Task: estimate the HSE result for a (010)-oriented surface of monoclinic HgTl2SnI4 in C2/m (thickness t = 7.0 Å).
Answer: surface energy per unit area 0.1 J/m2

Task: estimate the GGA-PBEsol result for a (101)-oriented surface of tetragonal RhSn2 in I4/mcm (thickness t = 8.5 Å).
Answer: surface energy per unit area 1.0 J/m2

Task: estimate the mBEEF result for a (100)-oriented surface of tetragonal HfMn4As2 in P42/mnm (thickness t = 10.4 Å).
Answer: electronic density of states near the Fermi level (within about 0.2 eV) 0.732 states/eV per atom, spin polarization near E_F -12.14 % and maximum site-projected spin moment 3.864 μB

Task: estimate the HISS result for the (100) surface of GaB4As5 in Imm2 (5.2 Å film).
Answer: ionization potential (IP) 6.0 eV